Calculations on Sr₃Mg₃N₂Sb₂ in #69 with DFT (r2SCAN) yield an atomic volume of 22 Å³ per atom.